Calculated properties

We ran r2SCAN with half a core hole on an O atom (neighbours Zn at 1.92 Å (which has 4 O), Zn at 1.98 Å (4 O), In at 2.05 Å (6 O), In at 2.10 Å (5 O)) in amorphous In-Zn mixed oxide with a molar In-to-Zn ratio of 1:3 (pristine, quenched model 5, 1 eV broadening, energies calibrated against the measured ZnO peak) (remark: not checked against measurements; a learned potential made the glass) and found that its O K-edge σ_abs at peak 1 of 4 is 0.94 Mb, its σ_abs at O K-edge peak 2 of 4 is 0.76 Mb, its O K-edge absorption cross section at the 3rd of 4 peaks is 0.91 Mb and its oxygen K-edge X-ray absorption cross section at peak 4 of 4 is 0.47 Mb.
We ran r²SCAN on a-Ga2O3:O_i (site hosting a peroxide (O–O) dimer at q = 0, O neighbours Ga at 2.14 and 2.16 Å, partner O neighbours Ga at 1.84 Å) (remark: a learned potential made the glass; not checked against measurements, and a related check on crystals missed; a single hole may be bound too weakly; one site in one model; a lower form of another sort isn't counted) and found that its trap level E_t − E_v (-2/-1) is 0.54 eV.
We ran harmonic transition-state theory on RPBE//rev-vdW-DF2 on the reaction Al(CH3CH(CH2)CH3)3* → Al(CH3CH(CH2)CH3)2* + CH3CH(CH2)CH3* on Al/Ni-terminated NiAl(110) precovered with 1.8 dmap per nm² (1.64 nm² cell, dmap: 1-dimethylamino-2-propoxide) (remark: the layer rearranges into a higher form than its reference, and a lower one may exist; the search may have missed a lower arrangement of the layer; any barrier to entering the layer is left out; may be too fast, as any rise to the separated fragments isn't counted) and found that its log10 of the reactive sticking coefficient at 300 °C, neglecting site blocking by the layer is -33.9.
When the loss of H⁺ from [VO(NH3)(H2O)4]²⁺ to form [VO(NH3)(OH)(H2O)3]⁺ in aqueous solution is calculated with ωB97M-V/SMD//B3LYP-D4 with no outer waters and a literature proton hydration energy (remark: this method missed its lab check; the method's mean absolute error on like measurements is 4.1 log units), the pKa value at 25 °C is -1.0 and the standard-state reaction Gibbs free energy (25 °C) is -5.6 kJ/mol.
We ran LAK on r2SCAN geometries on a Ga atom (bonded to 4 O; 3.87 Å from the defect) at an O vacancy holding two H (charge 0; as two H on metals; the missing O was bonded to 1 In and 2 Ga; nearest metals In at 1.9 Å, Ga at 2.0 Å, Ga at 2.5 Å, Ga at 3.2 Å and Ga at 3.6 Å) in amorphous In-Ga-Zn oxide (In:Ga:Zn = 2:3:1) (remark: such values missed their lab check; a learned potential made the glass; includes a lasting rearrangement of the glass) and found that its gallium-71 quadrupolar coupling C_Q is 11.1 MHz.
We ran r²SCAN on an O atom (of a hydroxyl; neighbours Ga at 1.87 Å (which has 4 O), Zn at 2.10 Å (4 O); H at 0.961 Å; 0.96 Å from the defect) at interstitial H (charge -1; as a hydroxyl; nearest metals Ga at 2.4 Å, Ga at 2.6 Å, Zn at 2.7 Å, Ga at 2.8 Å and Ga at 2.8 Å) in amorphous Ga-Zn mixed oxide with a molar Ga-to-Zn ratio of 1:1 (remark: such values missed their lab check; a learned potential made the glass; metals trap two of the electrons) and found that its nuclear quadrupole coupling constant C_Q of ¹⁷O is -6.17 MHz and its EFG asymmetry parameter η is 0.62.
We ran harmonic transition-state theory on optB88-vdW//rev-vdW-DF2 on the transfer of one hydrogen atom from CHCCHCC* to the surface, leaving CCCHCC*, on Al/Co-terminated CoAl(110) at an initial coverage of 14.3 Al* per nm² (surface cell area 0.91 nm²) (remark: the same calculation in rev-vdW-DF2 missed its lab check on clean surfaces' barriers; the surface itself rearranges) and found that its log10 k_f(200 °C) in s⁻¹ is -2.9, its log10 k_f(300 °C) in s⁻¹ is 0.0, its log10 k_f(400 °C) in s⁻¹ is 2.1 and its log10 of the reverse rate coefficient in s⁻¹ per surface site at 300 °C, for unit coverages of the reacting species is -0.8.
We ran r2SCAN+rVV10 on the ligand transfer F* + NbCl5 → Cl* + NbFCl4, which hands Cl to a top Zn atom (originally bonded to 5 F) on ZnF2(110) (1.65 nm² surface cell) (remark: this method missed its lab check on barriers; a higher saddle may lie on the way; a lower path may exist; a more strongly bound state lies off this path; the product has a lower form; the saddle may be that of another motion) and found that its max_(i<j) (E_j − E_i) along the reaction path, including desorption is 1.85 eV.
When a Si dangling bond (backed by two O and one Si) with P in place of the Si (charge 0; 1.5 Å into the amorphous SiO2 from the interface; nearest its centre are P at 0.0 Å, O at 1.6 Å and O at 1.6 Å) in a stack of SiO2/Si(110) is calculated with PBEsol on HSE06 geometries (remark: atoms' shifts narrowly missed their lab check; one small model of the interface), the defect-induced initial-state ΔE_B(O 1s) for one atom at a distance of 3.7 Å from the defect center is 0.00 eV, the defect-induced ΔE_B(O 1s) (initial state, averaged over 3 atoms 3.8 Å from the defect center) is 0.06 eV, the defect-induced initial-state ΔE_B(O 1s) for one atom at a distance of 3.9 Å from the defect center is 0.07 eV, the defect-induced O 1s core-level binding energy shift (initial-state approximation, single atom at 4.1 Å from the defect centre, lower-valued of 2 groups there) is -0.01 eV and the defect-induced O 1s BE shift without final-state effects (one atom 4.1 Å from the defect center, higher signed value of the 2 site types there) is 0.11 eV.
When dissociation of adsorbed CH2NH2 into adsorbed CH2 and NH2 on Al/Cu-terminated η2-CuAl(001) (axis setting b < c < a) is calculated with harmonic transition-state theory on optB88-vdW//rev-vdW-DF2 (remark: the same calculation in rev-vdW-DF2 missed its lab check on barriers), the log10 k_f(200 °C) in s⁻¹ is 0.2, the log10 k_f(300 °C) in s⁻¹ is 2.8, the log10 k_f(400 °C) in s⁻¹ is 4.7 and the log10 of the reverse rate coefficient in s⁻¹ per surface site at 300 °C, for unit coverages of the reacting species is -3.1.
When the band of the symmetric N-H stretch of hydrogen-bonded NH2 bonded to Si (mixed with the N-H stretch of weakly hydrogen-bonded NH bonded to two Si; one mode per cell) at the reacting site after the step N-H* + N-Hf(NH2)3* → (N)2Hf(NH2)2* + NH3 (earlier: HfCl4 binds at N-H and loses Cl as HCl, then NH3 replaces the grafted group's Cl with NH2, releasing HCl (three times)) on β-Si3N4(0001) with NH2 and NH coverages of 6.0 and 6.0 nm⁻² (cell area 1.5 nm²) is calculated with GGA-PBEsol (remark: the product may have lower forms), the mean bond distance of the stretching bonds is 1.032 Å.
We ran PBEsol on HSE06 geometries on an O vacancy (charge +2; 1.5 Å into the amorphous HfO2 from the SiO2/HfO2 interface nearest the channel's upper face; nearest its centre are Hf at 2.1 Å, O at 2.1 Å and Hf at 2.2 Å) in a stack of HfO2/SiO2 on Si(110) (remark: atoms' shifts narrowly missed their lab check; one small model of the interface) and found that its defect-induced initial-state ΔE_B(O 1s) for one atom at a distance of 2.5 Å from the defect center is 0.89 eV, its defect-induced initial-state ΔE_B(O 1s) for one atom at a distance of 2.6 Å from the defect center is 0.69 eV, its defect-induced initial-state ΔE_B(O 1s) for one atom at a distance of 2.7 Å from the defect center is 0.56 eV, its defect-induced initial-state ΔE_B(O 1s) for one atom at a distance of 2.9 Å from the defect center is 0.67 eV, its defect-induced initial-state ΔE_B(O 1s) for one atom at a distance of 3.0 Å from the defect center is 0.22 eV and its defect-induced initial-state ΔE_B(O 1s) for one atom at a distance of 3.1 Å from the defect center is 0.27 eV.
We ran HSE06 ΔSCF on r2SCAN+rVV10 geometries on a Cl atom (bonded to Si; one of 4 alike) of intact adsorbed Si2Cl6 on bare AlN(10-10) (coverage 1.08 per nm²) (remark: its lab check passed, but had no case like this; at best metastable, as a reacted form is lower) and found that its binding energy E_b of the chlorine 2p3/2 level with respect to the vacuum level of the surface without adsorbates (calibrated to one measured line) is 205.96 eV.
When the (H_{i} + N_{O}) complex in magnesium monoxide (charge -1, spin 1/2, about Cs symmetry, nucleus: Mg with 1 H at 1.87 Å and 6 O at 2.07 to 2.19 Å, 1.87 Å from the atom with the most spin) is calculated with DD-PBE0 on HSE06 geometries (remark: this charge is never the stable one; the isotropic part lacks core polarization), the ²⁵Mg isotropic hyperfine coupling constant is 2.42 MHz and the anisotropic ²⁵Mg hyperfine coupling constant b (A∥ = a + 2b) is -0.73 MHz.
We ran HISS on an O vacancy near the interface of monoclinic HfO2(001) on amorphous SiO2 (0.8 Å into the monoclinic HfO2 from interface 2) (remark: one site in one model; the defect moves or rebonds away from this site; the same calculation in HSE06 missed its lab check) and found that its E(+2/0) − E_v, m-HfO2 is 5.01 eV.
We ran RPBE + harmonic transition-state theory on rescaled r2SCAN geometries and vibrations on bromine interstitial migration in rhodium monosilicide (space group Pnma, no. 62) (Br replacing Si at rest, the Si atom expelled, D along [100] (slowest direction)) (remark: not checked against measurements; the lowest interstitial has a host atom off its site, which may take a high barrier to reach; the small cell strains the interstitial, raising its energy; the small cell strains the saddle, raising its energy; a lower path may have been missed; most of the impurity would be trapped at vacancies, so a measured diffusivity would be lower) and found that its common logarithm of the diffusion constant in m² s⁻¹ at 100 °C is -35.7, its common logarithm of the diffusion constant in m² s⁻¹ at 400 °C is -22.9, its common logarithm of the diffusion constant in m² s⁻¹ at 800 °C is -17.0, its apparent activation energy of the diffusion coefficient at 400 °C is 2.12 eV and its log10 of the diffusion pre-exponential factor D_0 (m²/s) at 400 °C is -7.0.